Computed values

compound; symmetry; method; computed band gap [eV]
BiTe₂; C2/m, #12; HSE06@PBE; 0.71